Calculated properties

ferroelectric CDA by r2SCAN → one-dimensional rms displacement of Cs atoms at 298 K 0.165 Å, one-dimensional rms displacement of H atoms at 298 K 0.187 Å, one-dimensional rms displacement of As atoms at 298 K 0.141 Å, one-dimensional rms displacement of O atoms at 298 K 0.171 Å
Ir₂NiFe (space group C2/m, No. 12) by r2SCAN+SOC → Fe orbital moment for magnetization along [1 0 0.87] 0.085 μB, Ni orbital moment for magnetization along [1 0 0.87] 0.036 μB, Fe orbital moment for magnetization along [−0.17 0 1] 0.077 μB, Ni orbital moment for magnetization along [−0.17 0 1] -0.005 μB